Computed values

crystal, space group, case, functional, remark, result
Ti2N (dititanium nitride), "P42/mnm, No. 136", C bound to the N vacancy, r2SCAN, "not checked against measurements; the lowest interstitial has a host atom off its site, which may take a high barrier to reach; in the undisturbed crystal it would dissolve less, bind to vacancies much more strongly and perhaps move faster", log10 of the vacancy concentration per host atom required to trap 50% of the C at 100 °C -26.7; log10 of the vacancy concentration per host atom required to trap 50% of the C at 400 °C -14.5; log10 of the vacancy concentration per host atom required to trap 50% of the C at 800 °C -8.9
tellurobismuthite (bismuth(III) telluride), -, interstitial arsenic atom (As(i)), HSE06, "a lower state may be missing; spin-orbit coupling matters here, and is left out; this method missed its lab check", (+3/-1) charge transition level above the VBM 0.50 eV; (+3/-1) charge transition level below the CBM 0.34 eV
InGaZnO4:Ge (R3m) at a doping concentration of 7.7×10²⁰ cm⁻³ (6.25% of Zn replaced), -, "crystal with Ga and Zn in separate layers, periodic array of neutral dopants, at the undoped r2SCAN lattice, no spin-orbit coupling", r2SCAN, not checked against measurements, number of conduction electrons per impurity atom 2
zirconium adatom on nickel (111), -, -, transition-state theory on RPBE, the same calculation in r2SCAN+rVV10 missed its lab check on barriers, hopping rate per path in the easiest direction at 25 °C 2.8e+10 s⁻¹; hopping rate per path in the easiest direction at 100 °C 6.7e+10 s⁻¹
"H–Mn pair (neutral atoms, isolated)", -, "lowest electronic state found, classical scattering by the repulsive part of the potential, by centre-of-mass energy", scalar-relativistic PBE0, not checked against measurements, MTCS at 100 eV 0.765 Å²; MTCS at 300 eV 0.353 Å²; MTCS at 1000 eV 0.119 Å²; MTCS at 3000 eV 0.0335 Å²
bare Cu(111) slab, -, "N atom (bonded to 2 H and C, and to Cu of the surface; one of 2 alike) of intact adsorbed ethylenediamine, coverage 1.14 per nm²", RPBE ΔSCF on r2SCAN+rVV10 geometries, "its lab check passed, but had no case like this", N 1s core-level binding energy relative to E_F (calibrated against one experimental peak) 399.94 eV
reaction MoF6* + H* → MoF5* + HF* on the Mo(111) surface, -, -, rev-vdW-DF2, "this method missed its lab check; only an estimate, as no saddle converged; further bonds break past the saddle", transition-state energy relative to the separately adsorbed reactants 0.28 eV
clean NiAl(110) surface, -, "surface Al atom (bonded to 6 Ni and 2 Al, and to Ga of the adsorbate; 0.2 Å above the adsorbate-free surface's top heavy atom) beside intact adsorbed GaEt3, coverage 1.08 per nm²", RPBE ΔSCF on r2SCAN+rVV10 geometries, "its lab check passed, but had no case like this; at best metastable, as a reacted form is lower", Al 2p3/2 BE shift from the substrate signal 0.38 eV
the reaction SiFN(CH3)2* → SiN(CH3)2* + F* on Ru/Si-terminated CsCl-type RuSi(110), -, -, r2SCAN+rVV10//rev-vdW-DF2, not checked against measurements, ΔE_rxn (species adsorbed separately) 0.78 eV
α-gallium(III) nitride, -, "platinum-for-gallium substitution (Pt(Ga)), net spin 2 μB at charge +1 and 3 μB at charge 0", HISS + one-dimensional multiphonon theory with HSE06 coupling, "from an extrapolated curve; such values missed their lab check badly, and real capture can be far faster", "direct multiphonon hole capture cross-section at room temperature, charge state 0 3.8e-18 cm²"
α-cristobalite SiO2(101) slab with single (Q3) silanols at a coverage of 4.9 nm⁻², -, "intact adsorbed HNMe2, coverage 0.61 per nm²", r2SCAN on r2SCAN+rVV10 geometries, -, adsorption-induced vacuum level shift ΔE_vac (relative to the surface without adsorbate) -0.50 eV
gas-phase dissociation Ta(NEt2)2⁻ → Ta(NEt2)⁻ + NEt2, -, -, ωB97M-V//ωB97X-D3(BJ), not checked against measurements; a ground state's spin is unsure, energy of dissociation at 0 K 3.84 eV
Si(SiCl3)Cl2⁺ + SiCl3⁻ channel in the electron-impact ion-pair dissociation of gas-phase Si3Cl8, -, parent molecule: octachlorotrisilane, PBE0-D3(BJ)//ωB97X-D3(BJ), not checked against measurements, "E_th (thermochemical, 0 K) 7.93 eV"
"cleavage of hydrogen from surface-bound CH3CH, with CH2CH and H both staying adsorbed, on θ-CuAl2(001) terminated by aluminum", -, -, optB88-vdW//rev-vdW-DF2, the same calculation in rev-vdW-DF2 missed its lab check, activation energy from the adsorbed reactant 1.47 eV
"a-InGaZnO4 (low density, 5.53 g/cc)", -, "O atom (bonded to 1 Ga and 3 Zn; 2.75 Å from the defect) at an O vacancy holding two H (charge +2; as one H on metal and a hydroxyl; the missing O was bonded to 2 In and 1 Zn; nearest metals In at 2.1 Å, In at 2.1 Å, Zn at 2.6 Å, Zn at 3.6 Å and Zn at 3.6 Å)", r2SCAN, such values missed their lab check; a learned potential made the glass, ¹⁷O quadrupolar coupling constant C_Q 2.81 MHz; EFG asymmetry parameter η 0.83
NiSi (amorphous), -, melt-quenched, r2SCAN on PBEsol geometries, a learned potential made the glass, approximate nickel share of the summed partial densities of states at the Fermi energy 82 %; approximate silicon share of the summed partial densities of states at the Fermi energy 18 %
hydrogenated amorphous silicon nitride (SiN:H) with 20% H (modelled as Si44N62H26), -, "reaction Si-H + HF → Si-F + H2 of one molecule with one Si-H bond, at one 1.49 Å bond picked as typical, with the attacked Si bonded to 1 H and 3 N, and the leaving H to 1 Si", r2SCAN on r2SCAN+rVV10 geometries, not checked against measurements; the glass is a bond-switching model, energy of the molecular precursor state relative to the gas-phase molecule plus the empty glass -0.39 eV
BuSH adsorbed on bare β-Mo2N(001), -, "coverage 0.69 per nm², intact", r2SCAN+rVV10, "this method missed its lab check; the surface is metastable, as it has a lower form; at best metastable, as a reacted form is lower in r2SCAN+rVV10", ΔE_ads (negative means binding) -1.63 eV
an In dangling bond (backed by two P and one O) near the interface of HfO2 on In-terminated InP(001), -, "0.9 Å into the InP from interface 2, the lower cation-terminated (001) face of InP against HfO2, total charge +1, reaction: In-H + H on an anion → bare In + H2", r2SCAN, one path at one site in one model; not checked against measurements, "activation energy for the reverse reaction, E_a,r 0.79 eV"
CoSi2 (cobalt disilicide), "Fm-3m, No. 225", "free-standing (100) nanofilm (thickness 0.71 nm), 5 atomic layers, both faces Si-terminated, with 7.1 H atoms/nm² adsorbed in an ordered layer on the top face, 300 K, current along [001]", r2SCAN, not checked against measurements, Sharvin conductance per unit width with E_F shifted by -0.2 eV 7.38 G₀/nm; Sharvin conductance per unit width with E_F shifted by -0.1 eV 6.73 G₀/nm; Sharvin conductance per unit width with E_F shifted by +0.1 eV 6.69 G₀/nm; Sharvin conductance per unit width with E_F shifted by +0.2 eV 6.86 G₀/nm
wurtzite aluminum nitride, "P63mc, No. 186", "tungsten-for-aluminum substitution (W(Al)), charge +3, no free-carrier scattering, 1e20 defects/cm³, averaged over directions", HSE06 (partly with r2SCAN force constants) + T-matrix and Boltzmann transport, the same calculation in r2SCAN missed its lab check on dopants that give free carriers; the defect's scattering is probably a little low, reduction in lattice thermal conductivity at room temperature 74 %; excess thermal resistivity at room temperature 8.6 m K/kW
"hydroxylated monoclinic ZrO2(-111), with 4.5 bridging OH per nm²", -, "H2 adsorbed on a full inhibitor layer of acetylacetone (enol) (bound by Hacac + OH* → C5H7O2* + H2O; 3.0 per nm²), 1.33 nm² cell", r2SCAN+rVV10, -, "change in the surface-normal dipole moment per cell on adsorption, positive if its positive end is on the vacuum side 0.06 e Å; adsorption-energy ZPE correction 0.08 eV; harmonic-limit adsorption entropy at 250 °C, 1 bar -90 J/(mol K)"
"indium gallium oxide (amorphous, 3 In per 1 Ga)", -, "O atom (of a hydroxyl; neighbours In at 2.18 Å (which has 5 O), In at 2.25 Å (5 O), In at 2.29 Å (6 O); H at 1.007 Å; 1.01 Å from the defect) at interstitial H (charge +1; as a hydroxyl; nearest metals In at 2.5 Å, In at 2.7 Å, In at 2.7 Å, Ga at 2.8 Å and Ga at 2.9 Å)", r2SCAN with a full core hole, such values missed their lab check; a learned potential made the glass; includes a lasting rearrangement of the glass, O K-edge XAS onset shift vs. the same atom in the defect-free structure 1.86 eV; O K-edge XAS spectral centroid relative to that of the same atom in the absence of the defect 1.50 eV
the gas-phase dissociation CF3CF=CHF → CHFCFCF2 + F, -, "parent molecule: (Z)-1,2,3,3,3-pentafluoropropene", ωB97M-V//ωB97X-D3(BJ), not checked against measurements, bond dissociation energy (BDE) at 0 K 5.04 eV